First-principles data

With HSE06, we obtain for the (110) surface of anatase TiO2 (space group I41/amd) (6.7 Å film) a theoretical bandgap energy of 3.67 eV. Experimentally, bulk TiO2 (anatase, I41/amd) has a band gap of 3.23 eV.